Crystal	System	Functional	Remark	Initial-state O 1s binding-energy shift (relative to its element's mean in the defect-free film) [eV]	Initial-state O 1s binding-energy shift (relative to the same atom without the defect) [eV]
low-density non-crystalline InGaZnO$_4$ (mass density 4.75 g/cm³)	O atom (bonded to 2 In, 1 Ga and 1 Zn; 3.16 Å from the defect) at an O vacancy holding one H (charge -1; as H on metal; the missing O was bonded to 2 In and 1 Zn; nearest metals Zn at 1.8 Å, In at 2.3 Å, In at 2.3 Å, Ga at 3.2 Å and Ga at 3.7 Å)	r²SCAN	not checked against measurements; a learned potential made the glass; metals trap two of the electrons, and in HSE06 such forms are almost never as stable as charge +1; without the cell's charged background, about 0.2 eV higher per unit of positive charge; with the core hole its sign may differ	0.21	-0.06